First-principles data

With r2SCAN+rVV10, we obtain for a gain peak (mostly the scissor of CH2 bonded to C and O) in the infrared difference spectrum (after less before, reacting groups only, field normal to the surface, 20 cm-1 line width) of the step O-H* + Hf(OEt)4 → O-Hf(OEt)3* + EtOH on α-cristobalite SiO2(101) surface with 4.9 single silanol groups per nm² (1.6 nm² cell) (remark: not checked against measurements; the product may have lower forms) an infrared intensity gained (per cell, as that of one line of the same height) of 2.4 km/mol.